Computed values

Q: What does GGA-PBEsol give for Cu2HgSnSe2Te2 [Fmm2]?
A: The density of states N(E) averaged over approximately E_F ± 0.4 eV is 0.185 states/eV per atom.

Task: estimate the r²SCAN result for a vanadium atom occupying a Ru lattice site in lithium silver ruthenium oxide (LiAg3Ru2O6) [C2/m, #12] (on 1 of 6 sublattice sites).
Answer: density of states N(E) averaged over approximately E_F ± 0.4 eV 0.201 states/eV per atom, spin polarisation of the electronic states near the Fermi level -71.00 %, total spin moment per cell 11 Bohr magnetons and maximum spin magnetic moment on a single atom 1.320 Bohr magnetons

Task: estimate the MS-B86bl result for the Cr(Bi) defect in yttrium bismuth oxide (Y2BiO2) [I4/mmm, #139] (on 1 of 5 sublattice sites).
Answer: density of states N(E) averaged over approximately E_F ± 0.4 eV 0.133 states/eV per atom, spin polarisation of the electronic states near the Fermi level 49.16 %, total spin moment per cell 4.032 Bohr magnetons and maximum spin magnetic moment on a single atom 4.091 Bohr magnetons

Task: estimate the HSE result for the Au(Mo) defect in A15 Mo3Si [Pm-3n, #223] (on 1 of 24 sublattice sites).
Answer: density of states N(E) averaged over approximately E_F ± 0.4 eV 0.418 states/eV per atom

Task: estimate the GGA-PBEsol result for Ti4Ta3MoC6 [P1].
Answer: density of states N(E) averaged over approximately E_F ± 0.4 eV 0.382 states/eV per atom and ΔH_mix relative to Ti2Ta2C3 (C2/m) and Ti2Mo2C3 (C2/m) 1.520 meV atom⁻¹

Q: What does HSE give for the S(As) defect (next to 2 Cu and 2 Ge) in CuGe2As3 [Cm, #8] (on 1 of 15 sublattice sites)?
A: The density of states N(E) averaged over approximately E_F ± 0.4 eV is 0.144 states/eV per atom.

Q: What does r²SCAN give for gold tin antimonide (Au3SnSb2) [I4/mmm, #139]?
A: The density of states N(E) averaged over approximately E_F ± 0.4 eV is 0.411 states/eV per atom.

Task: estimate the r²SCAN result for the neutral C(i) defect in intermetallic ScMo2Al4 [I4/mmm, #139] (supercell size: 28 atoms).
Answer: density of states N(E) averaged over approximately E_F ± 0.4 eV 0.414 states/eV per atom